tetragonal ScPtCu in I4mm, no. 107; WC; density of states within about 0.2 eV of the Fermi level 0.534 states/eV per atom; mean Fermi velocity 4.306 10⁵ m/s
tetragonal Ti₄RhPd in P4/mmm, no. 123; r2SCAN meta-GGA; density of states within about 0.2 eV of the Fermi level 0.627 states/eV per atom
orthorhombic ScHfZr₂ (001) surface in Pnma, no. 62, 6.4 Å thick layer; DFT (PBEsol); density of states within about 0.2 eV of the Fermi level 1.125 states/eV per atom
RuFeRhGa in F-43m, (110) surface, 6.3 Å film; WC; density of states within about 0.2 eV of the Fermi level 1.043 states/eV per atom; spin polarisation near the Fermi level 9.04 %; largest spin moment on one atom 3.077 μB
rhombohedral CsPrS₂ in R-3m, no. 166; PBEsol+SOC; density of states within about 0.2 eV of the Fermi level 1.857 states/eV per atom; largest spin moment on one atom 1.859 μB; largest orbital moment on one atom, in size 2.019 μB
rhombohedral LaPd₂Ga (11-20) surface in R-3m, no. 166, 4.4 Å thick layer; TM; density of states within about 0.2 eV of the Fermi level 0.450 states/eV per atom
WHg2TlF6 in Immm, (010) surface, 7.8 Å film; HSE06 hybrid DFT; density of states within about 0.2 eV of the Fermi level 0.557 states/eV per atom
monoclinic Sc₄TiO₄Se₄ (100) surface in C2/m, no. 12, 19.7 Å thick layer; vdW-DF-C09; density of states within about 0.2 eV of the Fermi level 0.114 states/eV per atom